{"compound": "CuTi4S8", "space_group": "R-3m", "method": "DFT (r2SCAN)", "principal EFG component Vzz at the Cu site [×10²¹ V/m²]": -2.64, "asymmetry parameter of the electric field gradient at Cu": 0.00, "modulus of the copper nuclear quadrupole coupling e²Qq/h [MHz]": 14.0, "highest nuclear quadrupole resonance frequency of copper [MHz]": 7.02}
{"compound": "EuGeRuO6", "space_group": "#149", "method": "DFT (r2SCAN)", "principal EFG component Vzz at the Ge site [×10²¹ V/m²]": 1.25, "asymmetry parameter of the electric field gradient at Ge": 0.89, "modulus of the germanium nuclear quadrupole coupling e²Qq/h [MHz]": 5.93, "highest nuclear quadrupole resonance frequency of germanium [MHz]": 0.922, "principal EFG component Vzz at the Ru site [×10²¹ V/m²]": 1.80, "asymmetry parameter of the electric field gradient at Ru": 0.46}
{"compound": "cubic spinel Rh2CuO4", "method": "r2SCAN+U", "principal EFG component Vzz at the Cu site [×10²¹ V/m²]": 0.00, "principal EFG component Vzz at the Rh site [×10²¹ V/m²]": -2.01, "asymmetry parameter of the electric field gradient at Rh": 0.00, "principal EFG component Vzz at the O site [×10²¹ V/m²]": -0.61, "asymmetry parameter of the electric field gradient at O": 0.00, "modulus of the oxygen nuclear quadrupole coupling e²Qq/h [MHz]": 0.378}
{"compound": "Y4PTeS2", "space_group": "#10", "method": "DFT (r2SCAN)", "principal EFG component Vzz at the P site [×10²¹ V/m²]": -0.30, "asymmetry parameter of the electric field gradient at P": 0.94, "principal EFG component Vzz at the Te site [×10²¹ V/m²]": 3.89, "asymmetry parameter of the electric field gradient at Te": 0.17}